Compound, Functional, Remark, Gate electrode EWF [eV]
crystalline Hf3Au on amorphous ZrO2, DFT (r2SCAN), a learned potential made the glass; this method failed its lab check, 3.742
HfSiO4/W3Ta interface, DFT (r2SCAN), a learned potential made the glass; this method failed a lab check: effective work function on HfO₂, 4.176